{"compound": "monoclinic BaNi₂Fe₂N₄", "space_group": "Pm, no. 6", "method": "r²SCAN", "mean atomic volume [Å^3/atom]": 13.8}